crystal & symmetry & system & functional & computed band gap Eg [eV] & lab value \\
\hline
ZrTi5 & P-6m2 & +3% uniaxial strain along [11-20], other dimensions held & DFT (PBEsol) & 0.00 & - \\
Ga6As2PSb3 & #157 & in the Al6As2PSb3 lattice & hybrid DFT (HSE06) & 0.00 & - \\
zinc-blende aluminum phosphide & #216 & uniaxially strained by -4.5% along [110], zero transverse strain & r2SCAN+D3(BJ) & 1.50 & unstrained AlP (zincblende, F-43m): band gap 2.4 eV (indirect) \\
ordered W0.5Mo0.5S1.5Se0.5 & #156 & +2% biaxial strain parallel to (0001) & HSE06@PBE & 0.98 & - \\
AuInSn2 & #164 & - & DFT (r2SCAN) & 0.00 & - \\
TiPtSiGe & #26 & +4.5% biaxial strain parallel to (001) & DFT-LDA & 0.00 & - \\
monoclinic sodium hydroxide & - & +2% biaxial strain parallel to (001) & hybrid DFT (HSE06) & 4.77 & - \\
ordered Sn0.25Ge0.25Si0.5O2 & #1 & +1.2% biaxial strain parallel to (001) & HSE06@PBE & 5.05 & - \\